- low-density amorphous InGaZnO4 (5.53 g/cm³), O atom (bonded to 2 In and 1 Ga; 2.93 Å from the defect) at interstitial H (charge +1; as a hydroxyl; nearest metals In at 2.6 Å, In at 2.6 Å, Ga at 2.8 Å, Zn at 3.1 Å and In at 3.1 Å): DFT-r2SCAN (remark: such values missed their lab check; a learned potential made the glass; includes a lasting rearrangement of the glass) nuclear quadrupole coupling constant C_Q of ¹⁷O 4.85 MHz, quadrupole asymmetry parameter η 0.26